{"compound": "*BH₃ → *BH₂ + *H over Pt(111)", "method": "rev-vdW-DF2", "remark": "the saddle is mainly another motion than the bond's breaking; further bonds break past the saddle", "breaking B-H bond distance at the TS [Å]": 1.38, "magnitude of the imaginary frequency at the transition state in the rigid-slab approximation [cm-1]": 423, "net Bader charge of the adsorbate at the transition state [e]": 0.18, "ZPE(TS) − ZPE(reactant state) [eV]": -0.02}